Task: estimate the rev-vdW-DF2 result for NbO5V [P4/nmm] (remark: doubtful).
Answer: mean electron mass 1.51 m_e

Q: What does r²SCAN give for Cu2O2Sr [I4_1/amd]?
A: The mean electron mass is 0.53 m_e.

Task: estimate the GGA-PBEsol result for MgPPb2Sb [Cmc2_1] (remark: doubtful: the gap is so narrow that the bands may be inverted).
Answer: mean electron mass 0.34 m_e

Q: What does GGA-PBEsol give for AsCaHZn [R-3m]?
A: The mean electron mass is 0.46 m_e.

Task: estimate the BEEF-vdW result for theta-aluminium oxide (+1.2% [100] uniaxial strain).
Answer: mean electron mass 0.38 m_e

Q: What does rev-vdW-DF2 give for LaFCl2 [R3m] (at 4 GPa) (remark: doubtful: two programs disagree under rev-vdW-DF2)?
A: The mean electron mass is 1.11 m_e.

Q: What does r²SCAN give for CsF6LaPb [P321] (P3 site ordering, fraction of unlike pairs = 40%)?
A: The mean electron mass is 0.80 m_e.

Task: estimate the GGA-PBEsol result for CdSbSe2I [C2/m].
Answer: mean electron mass 0.23 m_e

Task: estimate the TASK result for CdCuNaS2 [P3m1] (external pressure of 1.5 GPa).
Answer: mean electron mass 0.27 m_e

Q: What does TASK give for C14H10N4 [P-1]?
A: The mean electron mass is 1.35 m_e.

Q: What does r²SCAN give for C6Si5Sn [R3] (-2% [0001] uniaxial strain)?
A: The mean electron mass is 0.38 m_e.

Q: What does r2SCAN+D3(BJ) give for Bi4Cl2Ru [I4/m]?
A: The mean electron mass is 0.88 m_e.

Q: What does mBJ give for ilmenite-type zinc metatitanate (remark: doubtful)?
A: The mean electron mass is 3.36 m_e.

Task: estimate the SOGGA result for O2Pb2Se2Zr [I4/mmm] (+1% [110] uniaxial strain).
Answer: mean electron mass 0.24 m_e

Q: What does GGA-PBEsol give for orthorhombic tridymite (silicon dioxide) [C222_1] (sheared by +5.4% between the [001] and [100] axes)?
A: The mean electron mass is 0.55 m_e.
Experiment gives SiO2 (amorphous) an electron mass of 0.5 m_e (film, tunnelling effective mass, thermally grown thin oxide, Fowler-Nordheim tunnelling).

Task: estimate the LDA result for Au2HgS3SeSi [Cm] (remark: doubtful: the gap is so narrow that the bands may be inverted).
Answer: mean electron mass 0.27 m_e

Task: estimate the r²SCAN result for BeCd4S5 [I-4] (+1.5% (001) biaxial strain).
Answer: mean electron mass 0.19 m_e

Task: estimate the r2SCAN+D3(BJ) result for ordered In0.25Al0.75P0.5Sb0.25As0.25 [Cm] (remark: doubtful).
Answer: mean electron mass 0.17 m_e

Q: What does r2SCAN+D4 give for BaCu2O2 [I4_1/amd]?
A: The mean electron mass is 0.37 m_e.

Q: What does vdW-DF3-opt2 give for CS2 [Pbcn] (remark: doubtful)?
A: The mean electron mass is 1.71 m_e.

Task: estimate the HSE result for O8Sr2Zr3 [C2/m] (external pressure of 8 GPa).
Answer: mean electron mass 1.14 m_e

Q: What does GGA-PBEsol give for In2MgO6Si [R-3]?
A: The mean electron mass is 0.29 m_e.

Task: estimate the HISS+SOC result for CBr4 (tetrabromomethane) [I-42m] (external pressure of 1 GPa).
Answer: mean electron mass 1.05 m_e

Task: estimate the PBEsol+U result for AgBi3O6 [P2/m] (remark: doubtful).
Answer: mean electron mass 1.80 m_e

Q: What does GGA-PBEsol give for Bi2WO6 (BWO) [C2/m] (-3% [010] uniaxial strain)?
A: The mean electron mass is 1.07 m_e.

Q: What does AK13 give for Mg2HgZnTe4 [Pm]?
A: The mean electron mass is 0.17 m_e.

Q: What does HLE16 give for HgRb2Se4Sn [I-42m] (fixed K2HgSnSe4 cell) (remark: doubtful)?
A: The mean electron mass is 0.65 m_e.

Q: What does vdW-DF2 give for Ca3GeO5 [P-43m] (-1% biaxial strain in the (001) plane)?
A: The mean electron mass is 0.43 m_e.

Task: estimate the MS2 result for In2O3 [C2/m] (at 5 GPa).
Answer: mean electron mass 0.14 m_e
Experiment gives In2O3 (cubic, Ia-3) at ambient pressure an electron mass of 0.3 m_e.

Q: What does HSE give for wurtzite zinc telluride [P6_3mc] (+2% [11-20] uniaxial strain)?
A: The mean electron mass is 0.11 m_e.
When unstrained ZnTe (phase not stated) is measured, the electron mass is 0.124 m_e (1.5 K, polaron mass).

Task: estimate the r²SCAN result for ordered NaCdAs0.5P0.5 [P-4m2] (remark: doubtful: the gap is so narrow that the bands may be inverted).
Answer: mean electron mass 0.03 m_e

Q: What does HISS give for NaHSe (sodium hydroselenide) [P2_1/m]?
A: The mean electron mass is 0.29 m_e.